r2SCAN gives CsLi(N3)2 (space group #83) a volume of 19 Å³/atom.
PBEsol predicts that Na2CdO2 (space group C2/c) has a volume of 15 Å³/atom.
r2SCAN+rVV10 gives Au2AsS2 (space group #12) a volume of 23 Å³/atom.
r2SCAN predicts that MnOsF6 (space group #148) has a volume of 13 Å³/atom.
HSEsol gives TlLaSe2 (space group #59) a volume of 31 Å³/atom.
r2SCAN+U predicts that Cs3Co2Fe2O8 (space group #5) has a volume of 19 Å³/atom.
r2SCAN predicts that LaRhZn2 (space group #166) (ISPIN = 1) has a volume of 19 Å³/atom.
r2SCAN predicts that Ba2CO4 (space group Pnma) has a volume of 14 Å³/atom.
HSE06 gives PbMg2F6 (space group #123) a volume of 14 Å³/atom.
r2SCAN+U predicts that Cs3NiO2(CO3) (space group P-1) has a volume of 22 Å³/atom.
r2SCAN+rVV10 predicts that Hg(NO3)2 (space group #14) has a volume of 12 Å³/atom.
PBE predicts that Cs2EuSiTe4 (space group #121) has a volume of 43 Å³/atom.
r2SCAN+U gives Rb2MnF5 (space group #123) a volume of 19 Å³/atom.
r2SCAN predicts that full-Heusler Fe2NbGa (space group #225) (ISPIN = 1) has a volume of 13 Å³/atom.
r2SCAN gives AlVO4 (space group I-4) a volume of 20 Å³/atom.
r2SCAN gives TiTcSi (space group #189) a volume of 14 Å³/atom.